Computed values

Crystal & Symmetry & Case & Method & Remark & Result \\
\hline
GaBa$_5$ & P4/mmm, no. 123 & - & PBEsol+D3(BJ) & - & density of states within about 0.2 eV of the Fermi level 1.460 states/eV per atom \\
CoAg2Cu2 & I4/mmm & - & PET-OMat-S (machine-learned potential) & - & elastic constant C44 55.33 GPa; Poisson's ratio (Hill average) 0.361; longitudinal speed of sound in a polycrystal 4.229 km/s; transverse speed of sound in a polycrystal 1.971 km/s; elastic Debye temperature 274.0 K \\
ReNb$_2$ZrS$_8$ & P3m1, no. 156 & - & r2SCAN+D3(BJ) & - & density 5.050 g/cm³; mean distance to the nearest neighbour 2.472 Å; lattice constant a 3.365 Å; lattice constant c 24.13 Å; mean distance from the Re site to its 6 nearest neighbours 2.410 Å \\
Co2AgCuAl6 & P3m1 & at 6 GPa & r²SCAN & - & change in volume -4.204 % \\
Bi$_4$In$_2$CuAu & P3m1, no. 156 & - & BLYP & doubtful: it includes the strain energy of another functional's geometry & energy of formation 0.11 eV/atom \\
delafossite ScCuO2 & R-3m & - & HSE03 & doubtful & hole mass (harmonic mean over directions) 3.546 m_e \\
TlSiTe$_3$ & C2/m, no. 12 & - & LDA & doubtful: it includes the strain energy of another functional's geometry & energy of formation -0.01 eV/atom \\
GaCr & P4/nmm, no. 129 & - & HSE06 & - & density of states within about 0.2 eV of the Fermi level 0.328 states/eV per atom; mean Fermi velocity 5.251 10⁵ m/s; shear modulus (Hill average) 93.71 GPa; Young's modulus (Hill average) 237.1 GPa; elastic constant C11 307.0 GPa; elastic constant C12 105.5 GPa \\
ordered PbCdS$_{1.5}$Se$_{0.5}$ & R3m, no. 160 & - & MACE-MPA-0+D3(BJ) (machine-learned potential) & - & lowest optical phonon at the zone centre (negative if imaginary) 38.41 cm⁻¹ \\
MgO$_2$ & Pa$\bar{3}$, no. 205 & - & HSE06 & - & volume 9.4 Å³/atom \\
Sc$_4$Ga$_3$BN$_8$ & P3m1, no. 156 & - & r²SCAN & doubtful & hole mass (harmonic mean over directions) 0.634 m_e \\
Al2Y3 & P4/mmm & at 6 GPa & r²SCAN & - & density of states within about 0.2 eV of the Fermi level 0.610 states/eV per atom \\
HfY$_5$N$_6$ & C2/m, no. 12 & external pressure of 5 GPa & PBEsol & - & calculated band gap 0.00 eV \\
Co$_2$VTa$_3$ & Fmm2, no. 42 & +1% strain applied along the [001] axis & r²SCAN & - & volume 14.7 Å³/atom \\
MoO3 & Cmcm & -2% uniaxial strain along [100] & r2SCAN+rVV10 & - & longest distance from O to its first shell of neighbours 1.937 Å; mean transverse strain 0.476 % \\
CdSnTe2 & P4/mmm & on the lattice of PbSnTe2 & r²SCAN & - & mean distance to the nearest neighbour 3.228 Å; mean distance from the Cd site to its 6 nearest neighbours 3.228 Å \\